Simulation summary

PBE predicts that ScYAl2O6 [P-3m1] (-3% biaxial strain in the (0001) plane, other dimensions held) (remark: doubtful) has a mean electron mass of 1.19 electron masses.

LDA predicts that SnGe3O8 [C2/m] (-1% uniaxial strain along [001]) has a mean electron mass of 0.23 electron masses.

mBJ predicts that the lead tin titanium oxide Pb$_3$SnTi$_2$O$_9$ [Cmmm] (remark: doubtful) has a mean electron mass of 2.62 electron masses.

PBEsol gives Ge7Si3 [R3m] a mean electron mass of 0.21 electron masses.

LDA gives matlockite-type SrFCl [P4/nmm] (+3% uniaxial strain along [100]) a mean electron mass of 0.55 electron masses.

Experiment gives unstrained InP (F-43m) an electron mass of 0.079 m_e (298 K, density-of-states). PBE+D3(BJ) gives cubic InP [F-43m] (under uniaxial strain of +2% in the [111] direction) a mean electron mass of 0.04 electron masses.

r2SCAN gives the lutetium bismuth aluminum oxide LuBiAl$_2$O$_6$ [P4/mmm] a mean electron mass of 0.36 electron masses.

LDA gives PbSnSSe [Pm] (under uniaxial strain of -2.25% in the [010] direction) (remark: doubtful: the gap is so narrow that the bands may be inverted) a mean electron mass of 0.13 electron masses.

LDA predicts that an atomically thin sheet of molybdenum selenide MoSe$_2$ (with the lattice vectors of MoS$_2$) has a mean electron mass of 0.53 electron masses.

PW91 predicts that ZrSiO$_4$ [Cmmm] (at a pressure of 6 GPa) has a mean electron mass of 0.59 electron masses.

LDA predicts that the cadmium zinc tin oxide CdZnSn$_2$O$_6$ [R3] (+0.75% (10-10) biaxial strain) has a mean electron mass of 0.19 electron masses.

WC gives Al$_3$As$_2$Sb [P3m1] a mean electron mass of 0.19 electron masses.